Calculated properties

* CaLa2PbO6 [R-3]: hybrid DFT (HSE06) computed energy gap 4.2 eV